Calculated properties

transition-state theory on PBE0-D3(BJ) run on the gas-phase reaction TiCl4 + NH3 → TiCl3(NH2) + HCl (remark: not checked against measurements; the barrier from the reactants' complex may be much higher) finished: lg(k′/s⁻¹) at 200 °C and 100 Pa coreactant partial pressure, pseudo-first-order = -4.5, lg(k′/s⁻¹) at 300 °C and 100 Pa coreactant partial pressure, pseudo-first-order = -3.1, lg(k′/s⁻¹) at 400 °C and 100 Pa coreactant partial pressure, pseudo-first-order = -2.1
transition-state theory on ωB97M(2)//PBE0-D3(BJ) run on gas-phase reaction Ru(EtCp)2 + NH3 → Ru(EtCp)(NH2) + EtCpH (remark: not checked against measurements; the saddle lies below the separated products; the barrier from the reactants' complex may be much higher) finished: lg(k′/s⁻¹) at 200 °C and 100 Pa coreactant partial pressure, pseudo-first-order = -25.6, lg(k′/s⁻¹) at 300 °C and 100 Pa coreactant partial pressure, pseudo-first-order = -19.4, lg(k′/s⁻¹) at 400 °C and 100 Pa coreactant partial pressure, pseudo-first-order = -15.9
transition-state theory on r2SCAN-D4//PBE0-D3(BJ) run on the gas-phase reaction AsH2(tBu) + NH3 → AsH(tBu)(NH2) + H2 (remark: not checked against measurements; the barrier from the reactants' complex may be much higher) finished: lg(k′/s⁻¹) at 200 °C and 100 Pa coreactant partial pressure, pseudo-first-order = -21.6, lg(k′/s⁻¹) at 300 °C and 100 Pa coreactant partial pressure, pseudo-first-order = -17.5, lg(k′/s⁻¹) at 400 °C and 100 Pa coreactant partial pressure, pseudo-first-order = -14.5
transition-state theory on PBE0-D3(BJ) run on the gas-phase reaction AlEt3 + NH3 → AlEt2(NH2) + C2H6 (remark: not checked against measurements; the barrier from the reactants' complex may be much higher) finished: lg(k′/s⁻¹) at 200 °C and 100 Pa coreactant partial pressure, pseudo-first-order = 2.1, lg(k′/s⁻¹) at 300 °C and 100 Pa coreactant partial pressure, pseudo-first-order = 2.2, lg(k′/s⁻¹) at 400 °C and 100 Pa coreactant partial pressure, pseudo-first-order = 2.3
transition-state theory on ωB97M-V//PBE0-D3(BJ) run on gas-phase reaction MoOBr4 + H2 → Mo(O)HBr3 + HBr (remark: not checked against measurements) finished: lg(k′/s⁻¹) at 200 °C and 100 Pa coreactant partial pressure, pseudo-first-order = -8.8, lg(k′/s⁻¹) at 300 °C and 100 Pa coreactant partial pressure, pseudo-first-order = -6.6, lg(k′/s⁻¹) at 400 °C and 100 Pa coreactant partial pressure, pseudo-first-order = -5.0
transition-state theory on ωB97M-V//PBE0-D3(BJ) run on gas-phase reaction Ga(tBu)3 + H2O → Ga(tBu)2(OH) + isobutane (remark: not checked against measurements; the barrier from the reactants' complex may be much higher) finished: lg(k′/s⁻¹) at 200 °C and 100 Pa coreactant partial pressure, pseudo-first-order = -2.5, lg(k′/s⁻¹) at 300 °C and 100 Pa coreactant partial pressure, pseudo-first-order = -1.6, lg(k′/s⁻¹) at 400 °C and 100 Pa coreactant partial pressure, pseudo-first-order = -1.0
transition-state theory on ωB97M-V//PBE0-D3(BJ) run on gas-phase reaction WBr5 + NH3 → WBr4(NH2) + HBr (remark: not checked against measurements; spin-orbit coupling is treated only roughly; the barrier from the reactants' complex may be much higher) finished: lg(k′/s⁻¹) at 200 °C and 100 Pa coreactant partial pressure, pseudo-first-order = -0.9, lg(k′/s⁻¹) at 300 °C and 100 Pa coreactant partial pressure, pseudo-first-order = -0.3, lg(k′/s⁻¹) at 400 °C and 100 Pa coreactant partial pressure, pseudo-first-order = 0.1
transition-state theory on r2SCAN-D4//PBE0-D3(BJ) run on gas-phase reaction VO(OiPr)3 + NH3 → VO(NH2)(OiPr)2 + iPrOH (remark: not checked against measurements; the barrier from the reactants' complex may be much higher) finished: lg(k′/s⁻¹) at 200 °C and 100 Pa coreactant partial pressure, pseudo-first-order = -5.5, lg(k′/s⁻¹) at 300 °C and 100 Pa coreactant partial pressure, pseudo-first-order = -4.0, lg(k′/s⁻¹) at 400 °C and 100 Pa coreactant partial pressure, pseudo-first-order = -2.9
transition-state theory on CCSD(T)//PBE0-D3(BJ) run on gas-phase reaction Zr(OMe)4 + HF → ZrF(OMe)3 + MeOH (remark: not checked against measurements; the reactants first form a complex; the barrier from the reactants' complex may be much higher) finished: lg(k′/s⁻¹) at 300 °C and 100 Pa coreactant partial pressure, pseudo-first-order = 6.8, lg(k′/s⁻¹) at 400 °C and 100 Pa coreactant partial pressure, pseudo-first-order = 6.3
transition-state theory on PBE0-D3(BJ) run on the gas-phase reaction Sn(tBu)(NMe2)3 + H2O → Sn(NMe2)3(OH) + isobutane (remark: not checked against measurements; the barrier from the reactants' complex may be much higher) finished: lg(k′/s⁻¹) at 200 °C and 100 Pa coreactant partial pressure, pseudo-first-order = -14.3, lg(k′/s⁻¹) at 300 °C and 100 Pa coreactant partial pressure, pseudo-first-order = -11.4, lg(k′/s⁻¹) at 400 °C and 100 Pa coreactant partial pressure, pseudo-first-order = -9.3
transition-state theory on ωB97M(2)//PBE0-D3(BJ) run on gas-phase reaction Fe(Me-amd)3 + H2O → Fe(OH)(Me-amd)2 + HMe-amd, Me-amd: N,N'-dimethylacetamidinato (remark: not checked against measurements; the saddle lies below the separated products; a ground state's spin is unsure; the barrier from the reactants' complex may be much higher) finished: lg(k′/s⁻¹) at 200 °C and 100 Pa coreactant partial pressure, pseudo-first-order = -0.1, lg(k′/s⁻¹) at 300 °C and 100 Pa coreactant partial pressure, pseudo-first-order = 0.1, lg(k′/s⁻¹) at 400 °C and 100 Pa coreactant partial pressure, pseudo-first-order = 0.3
transition-state theory on CCSD(T)//PBE0-D3(BJ) run on gas-phase reaction GeCp2 + H2O → GeCp(OH) + CpH (remark: not checked against measurements; the barrier from the reactants' complex may be much higher) finished: lg(k′/s⁻¹) at 200 °C and 100 Pa coreactant partial pressure, pseudo-first-order = -5.1, lg(k′/s⁻¹) at 300 °C and 100 Pa coreactant partial pressure, pseudo-first-order = -3.8, lg(k′/s⁻¹) at 400 °C and 100 Pa coreactant partial pressure, pseudo-first-order = -2.9
transition-state theory on ωB97M-V//PBE0-D3(BJ) run on gas-phase reaction Ta(NtBu)(NEtMe)3 + H2O → Ta(NtBu)(NEtMe)2(OH) + HNEtMe (remark: not checked against measurements; the reactants first form a complex; the barrier from the reactants' complex may be much higher) finished: lg(k′/s⁻¹) at 200 °C and 100 Pa coreactant partial pressure, pseudo-first-order = 2.2, lg(k′/s⁻¹) at 300 °C and 100 Pa coreactant partial pressure, pseudo-first-order = 2.2, lg(k′/s⁻¹) at 400 °C and 100 Pa coreactant partial pressure, pseudo-first-order = 2.1
transition-state theory on r2SCAN-D4//PBE0-D3(BJ) run on the gas-phase reaction Zn(acac)2 + HF → ZnF(acac) + Hacac, acac: acetylacetonato (remark: not checked against measurements; the saddle lies below the separated products; the barrier from the reactants' complex may be much higher) finished: lg(k′/s⁻¹) at 200 °C and 100 Pa coreactant partial pressure, pseudo-first-order = 3.5, lg(k′/s⁻¹) at 300 °C and 100 Pa coreactant partial pressure, pseudo-first-order = 3.4, lg(k′/s⁻¹) at 400 °C and 100 Pa coreactant partial pressure, pseudo-first-order = 3.4
transition-state theory on CCSD(T)//PBE0-D3(BJ) run on gas-phase reaction TiI4 + NH3 → TiI3(NH2) + HI (remark: not checked against measurements; the barrier from the reactants' complex may be much higher) finished: lg(k′/s⁻¹) at 200 °C and 100 Pa coreactant partial pressure, pseudo-first-order = -4.0, lg(k′/s⁻¹) at 300 °C and 100 Pa coreactant partial pressure, pseudo-first-order = -2.7, lg(k′/s⁻¹) at 400 °C and 100 Pa coreactant partial pressure, pseudo-first-order = -1.7
transition-state theory on ωB97M-V//PBE0-D3(BJ) run on gas-phase reaction Pt(dmap)2 + H2O → Pt(OH)(dmap) + Hdmap, dmap: 1-dimethylamino-2-propoxo (remark: not checked against measurements; the saddle lies below the separated products; the barrier from the reactants' complex may be much higher) finished: lg(k′/s⁻¹) at 200 °C and 100 Pa coreactant partial pressure, pseudo-first-order = -10.5, lg(k′/s⁻¹) at 300 °C and 100 Pa coreactant partial pressure, pseudo-first-order = -6.8, lg(k′/s⁻¹) at 400 °C and 100 Pa coreactant partial pressure, pseudo-first-order = -4.6
transition-state theory on ωB97M-V//PBE0-D3(BJ) run on gas-phase reaction SiHMe(OEt)2 + H2O → SiH(OH)(OEt)2 + CH4 (remark: not checked against measurements; the barrier from the reactants' complex may be much higher) finished: lg(k′/s⁻¹) at 200 °C and 100 Pa coreactant partial pressure, pseudo-first-order = -17.2, lg(k′/s⁻¹) at 300 °C and 100 Pa coreactant partial pressure, pseudo-first-order = -13.9, lg(k′/s⁻¹) at 400 °C and 100 Pa coreactant partial pressure, pseudo-first-order = -11.7
transition-state theory on ωB97M-V//PBE0-D3(BJ) run on the gas-phase reaction Zr(MeCp)2Me(OMe) + NH3 → Zr(MeCp)2(NH2)(OMe) + CH4 (remark: not checked against measurements; the barrier from the reactants' complex may be much higher) finished: lg(k′/s⁻¹) at 200 °C and 100 Pa coreactant partial pressure, pseudo-first-order = -8.4, lg(k′/s⁻¹) at 300 °C and 100 Pa coreactant partial pressure, pseudo-first-order = -6.5, lg(k′/s⁻¹) at 400 °C and 100 Pa coreactant partial pressure, pseudo-first-order = -5.2
transition-state theory on PBE0-D3(BJ) run on gas-phase reaction IrCl(PF3)2 + NH3 → Ir(NH2)(PF3)2 + HCl (remark: not checked against measurements; the saddle lies below the separated products; the barrier from the reactants' complex may be much higher) finished: lg(k′/s⁻¹) at 200 °C and 100 Pa coreactant partial pressure, pseudo-first-order = -2.9, lg(k′/s⁻¹) at 300 °C and 100 Pa coreactant partial pressure, pseudo-first-order = -2.0, lg(k′/s⁻¹) at 400 °C and 100 Pa coreactant partial pressure, pseudo-first-order = -1.3
transition-state theory on PBE0-D3(BJ) run on gas-phase reaction Ge2H6 + HF → GeH2(GeH3)F + H2 (remark: not checked against measurements; the barrier from the reactants' complex may be much higher) finished: lg(k′/s⁻¹) at 200 °C and 100 Pa coreactant partial pressure, pseudo-first-order = -12.7, lg(k′/s⁻¹) at 300 °C and 100 Pa coreactant partial pressure, pseudo-first-order = -9.7, lg(k′/s⁻¹) at 400 °C and 100 Pa coreactant partial pressure, pseudo-first-order = -7.7
transition-state theory on r2SCAN-D4//PBE0-D3(BJ) run on gas-phase reaction FeCp2 + NH3 → FeCp(NH2) + CpH (remark: not checked against measurements; the products need a change of spin; the barrier from the reactants' complex may be much higher) finished: lg(k′/s⁻¹) at 200 °C and 100 Pa coreactant partial pressure, pseudo-first-order = -19.2, lg(k′/s⁻¹) at 300 °C and 100 Pa coreactant partial pressure, pseudo-first-order = -15.1, lg(k′/s⁻¹) at 400 °C and 100 Pa coreactant partial pressure, pseudo-first-order = -12.2
transition-state theory on ωB97M(2)//PBE0-D3(BJ) run on gas-phase reaction Al(OEt)3 + H2O → Al(OH)(OEt)2 + EtOH (remark: not checked against measurements; the saddle lies below the separated products; the reactants first form a complex; the barrier from the reactants' complex may be much higher) finished: lg(k′/s⁻¹) at 400 °C and 100 Pa coreactant partial pressure, pseudo-first-order = 6.3
transition-state theory on ωB97M(2)//PBE0-D3(BJ) run on gas-phase reaction Sr(dmap)2 + H2O → Sr(OH)(dmap) + Hdmap, dmap: 1-dimethylamino-2-propoxo (remark: not checked against measurements; the saddle lies below the separated products; the reactants first form a complex; the barrier from the reactants' complex may be much higher) finished: lg(k′/s⁻¹) at 200 °C and 100 Pa coreactant partial pressure, pseudo-first-order = 5.0, lg(k′/s⁻¹) at 300 °C and 100 Pa coreactant partial pressure, pseudo-first-order = 5.9, lg(k′/s⁻¹) at 400 °C and 100 Pa coreactant partial pressure, pseudo-first-order = 6.5
transition-state theory on r2SCAN-D4//PBE0-D3(BJ) run on gas-phase reaction TiCp2Me2 + H2O → TiCp2Me(OH) + CH4 (remark: not checked against measurements; the barrier from the reactants' complex may be much higher) finished: lg(k′/s⁻¹) at 200 °C and 100 Pa coreactant partial pressure, pseudo-first-order = -5.6, lg(k′/s⁻¹) at 300 °C and 100 Pa coreactant partial pressure, pseudo-first-order = -4.3, lg(k′/s⁻¹) at 400 °C and 100 Pa coreactant partial pressure, pseudo-first-order = -3.4
transition-state theory on CCSD(T)//PBE0-D3(BJ) run on gas-phase reaction SbMe3 + HF → SbMe2F + CH4 (remark: not checked against measurements; the barrier from the reactants' complex may be much higher) finished: lg(k′/s⁻¹) at 200 °C and 100 Pa coreactant partial pressure, pseudo-first-order = -12.6, lg(k′/s⁻¹) at 300 °C and 100 Pa coreactant partial pressure, pseudo-first-order = -9.8, lg(k′/s⁻¹) at 400 °C and 100 Pa coreactant partial pressure, pseudo-first-order = -7.8
transition-state theory on r2SCAN-D4//PBE0-D3(BJ) run on gas-phase reaction Mo(NEtMe)6 + H2O → Mo(NEtMe)5(OH) + HNEtMe (remark: not checked against measurements; the barrier from the reactants' complex may be much higher) finished: lg(k′/s⁻¹) at 200 °C and 100 Pa coreactant partial pressure, pseudo-first-order = -18.6, lg(k′/s⁻¹) at 300 °C and 100 Pa coreactant partial pressure, pseudo-first-order = -15.2, lg(k′/s⁻¹) at 400 °C and 100 Pa coreactant partial pressure, pseudo-first-order = -12.8
transition-state theory on PBE0-D3(BJ) run on gas-phase reaction Ti(OMe)4 + SiH4 → TiH(OMe)3 + SiH3(OMe) (remark: not checked against measurements; the saddle lies below the separated products; a lower saddle may have been missed) finished: lg(k′/s⁻¹) at 200 °C and 100 Pa coreactant partial pressure, pseudo-first-order = -3.5, lg(k′/s⁻¹) at 300 °C and 100 Pa coreactant partial pressure, pseudo-first-order = -2.5, lg(k′/s⁻¹) at 400 °C and 100 Pa coreactant partial pressure, pseudo-first-order = -1.8
transition-state theory on ωB97M(2)//PBE0-D3(BJ) run on the gas-phase reaction W(OtBu)6 + H2O → W(OH)(OtBu)5 + tBuOH (remark: not checked against measurements; the barrier from the reactants' complex may be much higher) finished: lg(k′/s⁻¹) at 200 °C and 100 Pa coreactant partial pressure, pseudo-first-order = -16.4, lg(k′/s⁻¹) at 300 °C and 100 Pa coreactant partial pressure, pseudo-first-order = -13.4, lg(k′/s⁻¹) at 400 °C and 100 Pa coreactant partial pressure, pseudo-first-order = -11.2
transition-state theory on PBE0-D3(BJ)//ωB97M-V run on the gas-phase reaction RuCpEt(CO)2 + SiH4 → RuCpH(CO)2 + SiH3Et (remark: not checked against measurements; oxidative addition wasn't searched) finished: lg(k′/s⁻¹) at 200 °C and 100 Pa coreactant partial pressure, pseudo-first-order = -30.0, lg(k′/s⁻¹) at 300 °C and 100 Pa coreactant partial pressure, pseudo-first-order = -24.3, lg(k′/s⁻¹) at 400 °C and 100 Pa coreactant partial pressure, pseudo-first-order = -20.3
transition-state theory on PBE0-D3(BJ) run on the gas-phase reaction SiMe(NMe2)3 + HF → SiF(NMe2)3 + CH4 (remark: not checked against measurements; the barrier from the reactants' complex may be much higher) finished: lg(k′/s⁻¹) at 200 °C and 100 Pa coreactant partial pressure, pseudo-first-order = -14.2, lg(k′/s⁻¹) at 300 °C and 100 Pa coreactant partial pressure, pseudo-first-order = -11.4, lg(k′/s⁻¹) at 400 °C and 100 Pa coreactant partial pressure, pseudo-first-order = -9.4
transition-state theory on ωB97M(2)//PBE0-D3(BJ) run on gas-phase reaction Mo(MeCp)(CO)2(NO) + H2 → MoH(CO)2(NO) + MeCpH (remark: not checked against measurements; the saddle lies below the separated products; oxidative addition wasn't searched) finished: lg(k′/s⁻¹) at 200 °C and 100 Pa coreactant partial pressure, pseudo-first-order = -26.1, lg(k′/s⁻¹) at 300 °C and 100 Pa coreactant partial pressure, pseudo-first-order = -19.7, lg(k′/s⁻¹) at 400 °C and 100 Pa coreactant partial pressure, pseudo-first-order = -15.2
transition-state theory on CCSD(T)//ωB97M-V run on gas-phase reaction InI3 + H2O → InI2(OH) + HI (remark: not checked against measurements; the saddle lies below the separated products; the barrier from the reactants' complex may be much higher) finished: lg(k′/s⁻¹) at 200 °C and 100 Pa coreactant partial pressure, pseudo-first-order = -5.7, lg(k′/s⁻¹) at 300 °C and 100 Pa coreactant partial pressure, pseudo-first-order = -4.0, lg(k′/s⁻¹) at 400 °C and 100 Pa coreactant partial pressure, pseudo-first-order = -2.9